Computed values

At the r2SCAN+D3(BJ) level, a sheet of VSn₃SSe₇ (Pm, No. 6) (2 ML) shows a cleaving energy of 0.33 J/m^2.
At the DFT (r2SCAN) level, Lu substituting for Mn in MnCo2Ge (Fm-3m) (1 in 8) shows a cell parameter a of 5.736 Å, an avg. dopant–NN distance (8 neighbors) of 2.565 Å and a relative change in volume per atom of 2.674 %.
At the DFT (LDA) level, a sheet of ScSbSeTe2 shows a computed width of the largest electronic gap close to E_F of 0.841 eV and a computed E_LUMO − E_HOMO of 0.841 eV.
At the HISS level, a (010) slab of LiVTiSe₄ (Cm, No. 8) (3.5 Å slab) (remark: doubtful: this k-mesh is coarse for a metal) shows a CBM depth below vacuum of 4.39 eV.
According to vdW-DF-cx, Pb at the Sn position (Pb_Sn) in CaPd₂Sn (P6₃/mmc, No. 194) (1 out of 8) has a DOS within ~0.4 eV of E_F of 0.509 states/eV per atom.
According to DFT (PBEsol), a neutral Fe-on-Ni antisite in MnFe2Ni (P-6m2) (36-atom cell, from the pure elements) (remark: doubtful) has an E_form of -0.15 eV.
According to BEEF-vdW, Se substituting for S (4-fold site) in YCuS2 (Pnma) (1 in 16) (remark: doubtful: it includes the strain energy of another functional's geometry) has a substitution energy E_sub of 0.57 eV.
According to DFT (PBEsol), Ge at the Al position (Ge_Al) (next to 1 N) in Ga₂Al₃N₃P₂ (R3m, No. 160) (1 out of 12) has a DOS within ~0.4 eV of E_F of 0.118 states/eV per atom.
According to hybrid DFT (HSE06), a (010) slab of Cd₅Se₃Te₂ (R3m, No. 160) (6.6 Å slab) has an average nearest-neighbour interatomic distance of 2.646 Å, a film thickness measured between the outermost atomic centers of 5.056 Å and a minimum interatomic distance of 2.584 Å.
According to r2SCAN+rVV10, Co7ReFe8 (Fd-3m) (far pair) (remark: doubtful: it includes the strain energy of another functional's geometry) has an E(pair) − E(isolated defects) of 0.189 eV.
According to DFT (PBEsol), Si₃C₂Ge (P2, No. 3) (remark: doubtful: the average over energy may be far from the value at the Fermi level itself, and can even change the other way) has a DOS within ~0.4 eV of E_F of 0.119 states/eV per atom.
At the DFT (PBEsol) level, Ru at the Co position (Ru_Co) (site 4 of 7) in IrRh₆Co₇ (P3m1, No. 156) (4.76% Ru-doped) shows a DOS within ~0.4 eV of E_F of 1.292 states/eV per atom, a spin polarization near the Fermi level of -0.50 %, a cell spin magnetic moment of 36.34 Bohr magnetons and a highest spin moment of any atom of 1.810 Bohr magnetons.